Calculated properties

## a-InGaZnO4, O atom (bonded to 2 In and 2 Ga; 3.22 Å from the defect) at interstitial H (charge +1; as a hydroxyl; nearest metals Zn at 2.2 Å, In at 2.6 Å, Ga at 2.7 Å, In at 2.8 Å and Ga at 2.9 Å)
r²SCAN results
remark: such values missed their lab check; a learned potential made the glass
oxygen-17 quadrupolar coupling C_Q: 3.22 MHz
quadrupolar asymmetry: 0.22